First-principles data

formula  symmetry  method  remark  E<sub>form</sub> [eV per atom]  experiment
AgCoNiAl3  P3m1  PET-OMat-S (machine-learned potential)  -  -0.35  -
CoCrO<sub>6</sub>Y<sub>2</sub>  P-6m2  PBE  doubtful: it includes the strain energy of another functional's geometry  -2.42  -
BrClTi  P4/nmm  TPSS  doubtful: it includes the strain energy of another functional's geometry  -1.12  -
thallium iodide  P6<sub>3</sub>/mmc  rSCAN  doubtful: it includes the strain energy of another functional's geometry  -0.79  TlI (Cmcm): formation enthalpy = -29.6 kcal/mol (single crystal, 298 K)
C<sub>2</sub>Ge<sub>2</sub>Si<sub>3</sub>Sn  P3m1  PBE  -  0.15  -
MgO<sub>6</sub>Si<sub>2</sub>Zn  R3  SevenNet-0+D3(BJ) (machine-learned potential)  -  -2.55  -
B2 MoTa  -  PBE  -  -0.19  -
NbNi4  I4/m  PBE+D2  doubtful: it includes the strain energy of another functional's geometry  -0.19  -
InPd<sub>5</sub>Sn  R3m  PBEsol  doubtful: it includes the strain energy of another functional's geometry  -0.31  -
Sc6InN7  Immm  PET-MAD-S 1.6 (machine-learned potential)  -  -1.89  -
IrNi<sub>3</sub>Si<sub>4</sub>  Pm  LDA  doubtful: it includes the strain energy of another functional's geometry  -0.62  -
HfO<sub>6</sub>Sr<sub>2</sub>Ti  Amm2  PBEsol  -  -3.37  -
B<sub>2</sub>LaScTe<sub>6</sub>  R-3  SCAN  doubtful: it includes the strain energy of another functional's geometry  -0.48  -
Co<sub>2</sub>Ni<sub>2</sub>Pt  R3m  PBEsol  -  0.05  -
AsIO<sub>2</sub>Th<sub>2</sub>  P4mm  PBEsol  -  -2.58  -
B<sub>7</sub>InP<sub>8</sub>  Imm2  PBE+D3(BJ)  -  0.35  -
Cr<sub>3</sub>Fe<sub>2</sub>O<sub>8</sub>Pd  C2/m  PBE+U  -  -1.85  -
Al<sub>2</sub>C<sub>4</sub>Mo<sub>3</sub>Ta<sub>3</sub>  P3m1  revTPSS  doubtful: it includes the strain energy of another functional's geometry  -0.46  -
NbReB4  P-6m2  SevenNet-l3i5 (machine-learned potential)  -  -0.33  -
cadmium phosphide  Pn-3m  PBE+D3  -  0.18  Cd3P2 (P42/nmc): formation enthalpy = -27.4 kcal/mol (298 K)
AlInO<sub>3</sub>  R3m  RPBE  doubtful: it includes the strain energy of another functional's geometry  -1.70  -
Ge<sub>5</sub>PbSi<sub>4</sub>  Imm2  PBE  -  0.13  -
BrI<sub>2</sub>PbTl  P4/mmm  PBEsol  -  -0.71  -
Li2RhIn  F-43m  PBEsol  -  -0.36  -